Crystal & Case & Method & Remark & d_min(H_molecule–Al_surface) [Å] & Bader charge of the adsorbate [e] \\
\hline
amorphous Al₂O₃ with 7.2×10¹⁴ OH/cm² & H2 adsorbed on a full inhibitor layer of chlorotrimethylsilane (bound by SiMe3Cl + H* → SiC3H9* + HCl; 2.7 per nm²), 1.11 nm² cell & r2SCAN+rVV10 & one patch of a glass that a learned potential made; the slab has a lower form & 2.80 & -0.01 \\